Calculated properties

Formula  Symmetry  Case  Functional  Surface energy σ [J/m2]
N5NbTi4  I4/m  (100)-oriented surface, 10.2 Å thick film  DFT-PBE  1.68